{"compound": "hydroxylated monoclinic HfO2(001) with 7.6 bridging OH per nm²", "system": "recoil ejection of H from the surface, 6.641 eV H recoil perpendicular to and away from the surface, outermost site, 1 H–O surface bond, cell area 1.06 nm², 0 K, one run", "method": "r2SCAN molecular dynamics", "magnetisation integrated within the H's atomic spheres at t = 1.57 fs [μB]": 0.00, "magnetisation integrated within the H's atomic spheres at t = 3.53 fs [μB]": 0.00, "magnetisation integrated within the H's atomic spheres at t = 6.69 fs [μB]": 0.29, "magnetisation integrated within the H's atomic spheres at t = 11.82 fs [μB]": 0.37, "magnetisation integrated within the H's atomic spheres at t = 17.66 fs [μB]": 0.38}